{"formula": "GaAl3N2P2", "sg": "P3m1, trigonal", "xc": "DFT (PBEsol)", "V/N [Å³/atom]": 15.3}
{"formula": "Ba2SrMg", "sg": "P4/mmm, tetragonal", "case": "fixed Ba2SrZn cell", "xc": "WC", "remark": "doubtful", "⟨vF⟩ [10⁵ m/s]": 2.307}